Calculated properties

crystal	symmetry	method	largest Stoner factor
Sc2Zr2MoTc7	R3m, #160	linear response in LDA	0.48